Calculated properties

| formula | symmetry | case | functional | remark | result |
|---|---|---|---|---|---|
| AlB3N4 | P-43m | at 8 GPa | DD-RSH-CAM | - | calculated Eg^dir 5.852 eV |
| SrMn₂Sb₂ | P3̄m1 | - | HSE12s | not the ground state; doubtful: it relaxed to a cell whose proportions differ from the given one's by over 8% | net magnetization 2.0 μB/atom |
| HfTe | I41md | - | SOGGA11 | without LO-TO splitting | highest-frequency Γ mode without LO–TO splitting 174 1/cm |
| Mg2CdZn3Te6 | P3m1 | - | DFT (r2SCAN) | without LO-TO splitting | highest-frequency Γ mode without LO–TO splitting 290 1/cm |